LuSbO₄ [No. 88] | HSE06+BSE | refractive index at 589 nm with excitons: 2.087
xenon [No. 225], at 4 GPa | G0W0+BSE | refractive index at 589 nm with excitons: 1.774 [expt.: Xe (solid, Fm-3m) at ambient pressure: refractive index = 1.49 (40 K)]
Sr2MgS3 [P-3m1] | HSE06+BSE | refractive index at 589 nm with excitons: 2.428
SnF2 [P4/nmm] | HSE06+BSE | refractive index at 589 nm with excitons: 2.396